Calculated properties

According to r2SCAN, FeHfSb in P6$_3$mc has a magnetic moment per atom of 0.51 Bohr magnetons per atom.
At the SevenNet-0 (machine-learned potential) level, Ir2P5O12 in C2/m shows a heat of formation of -1.21 eV per atom.
According to r2SCAN, Pt$_6$GeSi$_2$ in Fmmm has an average volume per atom of 15.9 Å³ per atom.
At the PBEsol+SOC level, PtFe$_2$ in P$\bar{3}$m1 shows a magnetic moment per atom of 2.01 Bohr magnetons per atom.
According to r2SCAN, Ge$_5$Si$_4$C in Imm2 (+1% biaxial strain parallel to (001)) has a length of lattice vector a of 3.804 Å, a unit-cell parameter b of 3.805 Å, a c-axis lattice parameter of 26.65 Å, a mass density of 4.197 g/cm3, an average nearest-neighbor distance ⟨d$_{NN}$⟩ of 2.300 Å and a shortest bond length from Ge to its first coordination sphere of 2.361 Å.
At the EAM (force field) level, Pt$_4$CoFe$_3$ in P4/mmm shows a bulk elastic modulus of 218 GPa.
At the EAM (force field) level, hcp elemental ruthenium (-0.8% biaxial strain parallel to (0001)) shows a minimum optical phonon frequency ω$_{min}$ at the Γ point (imaginary modes negative) of 151.6 cm-1.
According to r2SCAN, ZrAg5 in P4/mmm has a length of lattice vector a of 2.972 Å, a c-axis lattice parameter of 12.29 Å, a mass density of 9.646 g/cm3 and an average nearest-neighbor distance ⟨d$_{NN}$⟩ of 2.898 Å.